Calculations on monoclinic BaCd2C3N6 (C2/m) with DFT-PBEsol yield a bulk modulus of 78 GPa.